Calculated properties

v2-sregTM run on SnGe3C2 (P3m1), neutral Vac(C) (next to 1 Ge and 3 Sn), supercell of 24 atoms finished: mean density of states in a window of roughly ±0.4 eV centred on EF = 0.228 states/eV per atom
HSE06 run on ZrTiN (010) (C2/m), t_film = 9.5 Å finished: calculated band gap = 0.00 eV
r2SCAN+rVV10 run on Cu2InAlO4 (C2/m), neutral Vac(Cu) (site 1 of 3), supercell of 32 atoms finished: calculated widest DOS gap near the Fermi level EF = 1.361 eV, calculated highest occupied to lowest unoccupied eigenvalue gap = 0.000 eV
r2SCAN run on chalcopyrite CuAlTe2 finished: lattice parameter a = 6.044 Å, c = 11.99 Å; vs lab value: a = 5.976, c = 11.8 Å (chalcopyrite, 298 K)